According to rev-vdW-DF2, Al₂B₃N₄P (#8) (external pressure of 4.5 GPa) has a V/N of 10.5 Å³/atom.
According to PET-OMat-S+D3(BJ) (machine-learned potential), WTiZnO₆ (#8) has a V/N of 12.0 Å³/atom.